Simulation summary

With DD-PBE0 on HSE06 geometries, we obtain for a Nb interstitial in diamond cubic Si (charge +2, spin 3/2, about Td symmetry, nucleus: Si with 4 Si at 2.36 Å, 9.73 Å from the atom with the most spin, mean of 12 alike) (remark: sensitive to the k-mesh; the isotropic part lacks core polarization) an isotropic part of the ²⁹Si hyperfine tensor of -0.85 MHz and a b(²⁹Si) (A∥ = a + 2b) of -0.16 MHz.

With ωB97X-D3(BJ), we obtain for gaseous Mo(OEt)⁻ (quintet, anion of: ethoxomolybdenum) a net Hirshfeld charge on the Mo atom of -0.53 e, a Hirshfeld fragment charge of the ethoxido ligand of -0.47 e, a Hirshfeld Nα − Nβ for the Mo atom of 3.86 and a Hirshfeld (stockholder) spin population on the OCH₂CH₃ ligand of 0.14.